Calculations on Bi₄Sb₂Te₉ [C2/m] with B3LYP yield a calculated direct band gap of 0.745 eV.
With GGA-PBE, we obtain for PdAu3Sn2 [C2/m] (+1.5% biaxial strain in the (001) plane, other dimensions held) a mean nearest-neighbour distance of 2.804 angstrom, a shortest center-to-vertex distance in the Pd coordination polyhedron of 2.800 angstrom and a longest center-to-vertex distance in the Pd coordination polyhedron of 3.521 angstrom.
Calculations on ordered InAs₀.₂₅Sb₀.₇₅ [P4̄3m] with GGA-PBEsol yield a mass per unit volume of 5.665 g cm⁻³, a mean nearest-neighbour distance of 2.729 angstrom, a lattice parameter a of 6.412 angstrom and an average distance from the In site to its 4 nearest neighbors of 2.778 angstrom.
Calculations on defect chalcopyrite In₂CdTe₄ with LDA yield a lowest zone-center optical phonon frequency (negative if imaginary) of 45.88 cm⁻¹.
Calculations on NbCuO₃ [R3̄] with r²SCAN yield an enthalpy of formation of -2.1 eV atom⁻¹.
Calculations on CuMnF₄ [Cmmm] with GGA-PBEsol yield a mass per unit volume of 4.552 g cm⁻³, a mean nearest-neighbour distance of 1.978 angstrom, a lattice parameter a of 6.631 angstrom, a cell parameter along the b axis of 6.682 angstrom, a unit cell dimension c of 3.202 angstrom and an average distance from the Cu site to its 6 nearest neighbors of 2.081 angstrom.
With MACE-MPA-0 (machine-learned potential), we obtain for NiW₃ [Pm3̄m] a lowest zone-center optical phonon frequency (negative if imaginary) of 96.00 cm⁻¹.
With HSE, we obtain for B2AsSb [P-4m2] (-1% biaxial strain in the (001) plane) a calculated bandgap of 1.4 eV.